Calculated properties

## SiHCl₃* → SiHCl₂* + Cl*, Ni/Si-terminated NiSi(111), 1.9 acac nm⁻² precoverage, 1.54 nm² cell, acac: acetylacetonate
RPBE//rev-vdW-DF2 results
remark: not checked against measurements
reaction energy (each species adsorbed separately): -0.85 eV

## the reaction CH3OH* → CH3* + OH* on Ir(211) precovered with 1.6 (EtCp) per nm², 1.82 nm² cell
r2SCAN+rVV10//rev-vdW-DF2 results
remark: not checked against measurements
reaction energy (each species adsorbed separately): -1.35 eV

## the reaction CH3CCH* → CH3CC* + H* on Al/Ru-terminated RuAl(110)
optB88-vdW//rev-vdW-DF2 results
remark: not checked against measurements
reaction energy (each species adsorbed separately): 0.28 eV